Simulation summary

When substitutional Au on the Ag site in TiMo5IrAg (Pmm2, no. 25) (1 out of 4) is calculated with MACE-MPA-0 (machine-learned potential), the substitution energy is -0.95 eV. We ran PET-OMat-S (machine-learned potential) on substitutional Mn on the Cu site (site 1 of 4) in PdAu2Cu4Sn5 (P3m1, no. 156) (1 out of 12) and found that its substitution energy is 0.44 eV. When substitutional Co on the Pd site (6-fold site) in Pd2TlSe3 (P-3m1, no. 164) (1 out of 12) is calculated with GGA-PBEsol (remark: doubtful: it relaxed to a cell whose proportions differ from the given one's by over 8%), the substitution energy is 0.00 eV. When La substituting for Gd (6-fold site) in Gd7RuI12 (R-3) (1 in 14) is calculated with r²SCAN, the substitution energy is -0.36 eV. When substitutional Cd on the Ni site in L12 Ni3Fe (1 out of 24) is calculated with PET-OMat-S (machine-learned potential), the substitution energy is 1.38 eV. When substitutional Ba on the La site in La2Ir4Sn3Sb (C222, no. 21) (1 out of 6) is calculated with vdW-DF-cx (remark: doubtful: it includes the strain energy of another functional's geometry), the substitution energy is 0.60 eV. We ran GGA-PBEsol on substitutional Bi on the Nb site (4-fold site) in Nb5Si3 (Fmmm, no. 69) (1 out of 20) and found that its substitution energy is 5.32 eV. When Ag substituting for Rh in La5Rh2Au (Fmmm) (1 in 8) is calculated with GGA-PBEsol, the substitution energy is 1.22 eV. We ran PET-OMat-S (machine-learned potential) on substitutional Se on the Ge site (site 2 of 2) in Ag4CdGe2S7 (Cc, no. 9) (1 out of 4) and found that its substitution energy is 2.29 eV. We ran HSE on substitutional S on the P site in chalcopyrite MgSiP2 (1 out of 20) (remark: doubtful: it includes the strain energy of another functional's geometry) and found that its substitution energy is 0.55 eV. When substitutional As on the S site (site 1 of 2) in GaSH (P1, no. 1) (1 out of 8) is calculated with PET-OMat-S+D3(BJ) (machine-learned potential), the substitution energy is 1.88 eV. When substitutional Zr on the Ti site in Ti3NbN4 (Pm-3m, no. 221) (1 out of 12) is calculated with mBEEF (remark: doubtful: it includes the strain energy of another functional's geometry), the substitution energy is 0.16 eV. We ran HSE on substitutional Bi on the Ti site in Ti3InN (R-3m, no. 166) (1 out of 21) (remark: doubtful: it includes the strain energy of another functional's geometry) and found that its substitution energy is 3.82 eV. We ran PET-OMAD-S (machine-learned potential) on Cd substituting for Ga in Ta4ZnGaC2 (P-6m2) (1 in 4) and found that its substitution energy is 1.03 eV. We ran HSE on substitutional P on the Se site (site 1 of 2) in BaGa2Se4 (Cccm, no. 66) (1 out of 16) (remark: doubtful: it includes the strain energy of another functional's geometry) and found that its substitution energy is 2.45 eV. We ran PET-OMAD-S (machine-learned potential) on substitutional Pb on the Mg site in Mg2Sc3Cu (P4/mmm, no. 123) (1 out of 8) and found that its substitution energy is -1.26 eV. We ran SCAN on substitutional Zn on the Al site (site 2 of 3) in ordered In0.25Al0.75P (Pm, no. 6) (1 out of 12) (remark: doubtful: it includes the strain energy of another functional's geometry) and found that its substitution energy is 1.74 eV. When Sc substituting for Zr (site 1 of 2) in Zr2Pt2Se7Te (P3m1) (1 in 6) is calculated with rev-vdW-DF2, the substitution energy is -0.34 eV. We ran PBEsol+D3(BJ) on substitutional Sb on the Bi site in Cs3Bi2Cl9 (P321, no. 150) (1 out of 4) (remark: doubtful: it includes the strain energy of another functional's geometry) and found that its substitution energy is 0.39 eV. When substitutional Ni on the Co site in Fe3CoP4 (Pm, no. 6) (1 out of 4) is calculated with PET-OMat-S (machine-learned potential), the substitution energy is 0.28 eV. When substitutional In on the Si site (next to 4 Ir and 1 Si) in La2Ir3RhSi4 (C222, no. 21) (1 out of 12) is calculated with r2SCAN+D3(BJ), the substitution energy is 1.85 eV. When Na substituting for Ta (3-fold site) in Ta3AlC2 (P63/mmc) (1 in 24) is calculated with PET-OMat-S (machine-learned potential), the substitution energy is 2.95 eV. When Ni substituting for Pt (site 1 of 4) in Pt9Zn2Sn (P4/mmm) (1 in 18) is calculated with r2SCAN+rVV10, the substitution energy is 0.24 eV. We ran r2SCAN+D3(BJ)-ATM on substitutional Mg on the Li site in KLiCu2Br4 (I222, no. 23) (1 out of 4) and found that its substitution energy is 2.18 eV. We ran PET-OMAD-S (machine-learned potential) on substitutional Al on the Sn site (next to 2 Ag, 6 Cu and 4 Ni) in Ni4AgCu4Sn3 (Cm, no. 8) (1 out of 9) and found that its substitution energy is -0.80 eV. We ran r2SCAN-L on substitutional S on the O site (site 4 of 4) in K2ZnSi2O6 (C2221, no. 20) (1 out of 24) (remark: doubtful: it includes the strain energy of another functional's geometry) and found that its substitution energy is 2.64 eV. We ran SG4 on substitutional Sb on the Ir site in L10 VIr (P4/mmm, no. 123) (1 out of 16) and found that its substitution energy is 0.65 eV. We ran r2SCAN+D3(BJ) on substitutional Zn on the Ga site in Mg2RuGa3 (R-3m, no. 166) (1 out of 12) and found that its substitution energy is -0.01 eV. When substitutional Sn on the vanadium site in VW2 (I4/mmm, no. 139) (1 out of 9) is calculated with LDA (remark: doubtful: it includes the strain energy of another functional's geometry), the substitution energy is 2.36 eV. When Sc substituting for Nb (5-fold site) in Ba2Nb5O9 (P4/mmm) (1 in 10) is calculated with GGA-PBEsol, the substitution energy is -1.91 eV. We ran LDA on W substituting for Li in LiZr3 (I4/mmm) (1 in 8) (remark: doubtful: it includes the strain energy of another functional's geometry) and found that its substitution energy is 0.57 eV. We ran r2SCAN+SOC on substitutional Si on the As site (site 1 of 4) in Hf3Ni4As4 (P1, no. 1) (1 out of 12) (remark: doubtful: it includes the strain energy of another functional's geometry) and found that its substitution energy is 0.43 eV.